Simulation summary

Formula  Symmetry  experiment  Theory  Result
ErPmCl6  No. 174  -  r2SCAN  volumetric mass density 4.48 g/cm³; decomposition energy ΔEd (compound minus competing phases) 32 meV per atom
bismuth oxyiodate  No. 14  -  r2SCAN+D4  volumetric mass density 7.42 g/cm³
Be3Th2Ge  No. 187  -  r2SCAN  volumetric mass density 8.25 g/cm³; decomposition energy ΔEd (compound minus competing phases) 116 meV per atom; cohesive energy Ec 4.83 eV per atom; electronic density of states at the Fermi level N(EF) 0.81 per eV per atom
Ru3ThB2  No. 191  -  r2SCAN  volumetric mass density 11.41 g/cm³; decomposition energy ΔEd (compound minus competing phases) 19 meV per atom; cohesive energy Ec 6.73 eV per atom; electronic density of states at the Fermi level N(EF) 0.65 per eV per atom
HgBi2S4  No. 12  HgBi2S4 (grumiplucite, C2/m): density = 7.02 g/cm³ (calculated from X-ray cell)  r2SCAN+rVV10  volumetric mass density 6.20 g/cm³; cohesive energy Ec 2.94 eV per atom
Cs2ZnSiTe4  I-42m  -  r2SCAN+rVV10  volumetric mass density 5.02 g/cm³; decomposition energy ΔEd (compound minus competing phases) 13 meV per atom; cohesive energy Ec 3.02 eV per atom
thorium monoantimonide  No. 221  -  r2SCAN  volumetric mass density 10.09 g/cm³; cohesive energy Ec 5.18 eV per atom; electronic density of states at the Fermi level N(EF) 0.498 per eV per atom
Zr2LuN  No. 156  -  r2SCAN+rVV10  volumetric mass density 8.20 g/cm³; decomposition energy ΔEd (compound minus competing phases) 115 meV per atom; cohesive energy Ec 6.30 eV per atom; electronic density of states at the Fermi level N(EF) 0.52 per eV per atom
CaCuN  Pnma  -  r2SCAN  volumetric mass density 4.45 g/cm³; cohesive energy Ec 4.01 eV per atom; electronic density of states at the Fermi level N(EF) 0.281 per eV per atom
BiTl2Br5  No. 62  -  r2SCAN+rVV10  volumetric mass density 6.72 g/cm³; decomposition energy ΔEd (compound minus competing phases) -19 meV per atom; cohesive energy Ec 2.76 eV per atom
InRb4P2I  No. 166  -  r2SCAN+rVV10  volumetric mass density 3.28 g/cm³; decomposition energy ΔEd (compound minus competing phases) 97 meV per atom; cohesive energy Ec 2.52 eV per atom
NH4Cl3  No. 62  -  optB86b-vdW  volumetric mass density 1.78 g/cm³; decomposition energy ΔEd (compound minus competing phases) 2 meV per atom
Bi2Zn2Rb  No. 129  -  r2SCAN+rVV10  volumetric mass density 7.47 g/cm³; cohesive energy Ec 2.06 eV per atom; electronic density of states at the Fermi level N(EF) 0.182 per eV per atom
IrNiH6  No. 2  -  r2SCAN  volumetric mass density 7.92 g/cm³; decomposition energy ΔEd (compound minus competing phases) 168 meV per atom; cohesive energy Ec 3.06 eV per atom; electronic density of states at the Fermi level N(EF) 0.16 per eV per atom
nickel ditelluride  No. 15  NiTe2 (CdI2 type, P-3m1): density = 7.73 g/cm³  r2SCAN+rVV10  volumetric mass density 6.08 g/cm³; decomposition energy ΔEd (compound minus competing phases) 220 meV per atom; cohesive energy Ec 3.33 eV per atom
Rh3H5  No. 119  -  r2SCAN  volumetric mass density 8.96 g/cm³; decomposition energy ΔEd (compound minus competing phases) 39 meV per atom; cohesive energy Ec 3.48 eV per atom; electronic density of states at the Fermi level N(EF) 0.42 per eV per atom
Sm4O4S3  Amm2  -  r2SCAN  volumetric mass density 6.34 g/cm³; decomposition energy ΔEd (compound minus competing phases) 17 meV per atom
LuLaSe3  No. 63  -  r2SCAN+rVV10  volumetric mass density 6.94 g/cm³; cohesive energy Ec 5.63 eV per atom
ZnCa  No. 221  ZnCa (CrB type, Cmcm): density = 3.23 g/cm³ (X-ray density, X-ray diffraction)  r2SCAN  volumetric mass density 3.59 g/cm³; cohesive energy Ec 2.01 eV per atom; electronic density of states at the Fermi level N(EF) 0.60 per eV per atom
Al2PbI8  No. 13  -  r2SCAN+rVV10  volumetric mass density 4.54 g/cm³; decomposition energy ΔEd (compound minus competing phases) -13 meV per atom; cohesive energy Ec 2.77 eV per atom
AgAlSiTe4  Pc  -  r2SCAN  volumetric mass density 5.02 g/cm³; decomposition energy ΔEd (compound minus competing phases) 17 meV per atom; cohesive energy Ec 3.17 eV per atom
GaBiO3  No. 7  -  r2SCAN  volumetric mass density 8.32 g/cm³; decomposition energy ΔEd (compound minus competing phases) 28 meV per atom; cohesive energy Ec 4.40 eV per atom
Be2Sb2O5  No. 15  -  r2SCAN  volumetric mass density 5.34 g/cm³; decomposition energy ΔEd (compound minus competing phases) 222 meV per atom; cohesive energy Ec 4.87 eV per atom
Ni4Ta4GeSi3  No. 6  -  r2SCAN  volumetric mass density 11.49 g/cm³; decomposition energy ΔEd (compound minus competing phases) -1 meV per atom; cohesive energy Ec 6.34 eV per atom; electronic density of states at the Fermi level N(EF) 0.51 per eV per atom
copper aluminate spinel  -  density = 4.625 g/cm³ (spinel, X-ray density)  r2SCAN  volumetric mass density 4.57 g/cm³; decomposition energy ΔEd (compound minus competing phases) 74 meV per atom; cohesive energy Ec 5.72 eV per atom; electronic density of states at the Fermi level N(EF) 0.07 per eV per atom
cesium hexabromopalladate(IV)  No. 164  -  rev-vdW-DF2  volumetric mass density 4.73 g/cm³; decomposition energy ΔEd (compound minus competing phases) 48 meV per atom
BaAl2O4  P6322  BaAl2O4 (P63): density = 3.99 g/cm³  r2SCAN  volumetric mass density 4.07 g/cm³; decomposition energy ΔEd (compound minus competing phases) -20 meV per atom; cohesive energy Ec 6.26 eV per atom
CaSrN  No. 156  -  optB86b-vdW  volumetric mass density 3.02 g/cm³; decomposition energy ΔEd (compound minus competing phases) 20 meV per atom; electronic density of states at the Fermi level N(EF) 0.30 per eV per atom
AlICl4  No. 5  -  rev-vdW-DF2  volumetric mass density 2.62 g/cm³; decomposition energy ΔEd (compound minus competing phases) 73 meV per atom
tin monosulfide  No. 194  SnS (orthorhombic, Pnma): density = 5.22 g/cm³ (298 K)  r2SCAN  volumetric mass density 5.01 g/cm³; decomposition energy ΔEd (compound minus competing phases) 178 meV per atom; electronic density of states at the Fermi level N(EF) 0.13 per eV per atom
Ti2O3F  C2/m  Ti2O3F (rutile, P42/mnm): density = 4.26 g/cm³ (X-ray density, X-ray cell)  r2SCAN+rVV10  volumetric mass density 4.03 g/cm³; decomposition energy ΔEd (compound minus competing phases) 100 meV per atom; cohesive energy Ec 6.54 eV per atom; electronic density of states at the Fermi level N(EF) 0.33 per eV per atom
yttrium oxyiodide  No. 129  -  vdW-DF3-opt2  volumetric mass density 5.49 g/cm³; decomposition energy ΔEd (compound minus competing phases) -116 meV per atom